Q: What does DFT-HSE06 give for the palladium platinum sulfide Pd<sub>2</sub>PtS<sub>3</sub> (space group P4<sub>2</sub>/mmc, tetragonal)?
A: The computed band gap is 1.07 eV.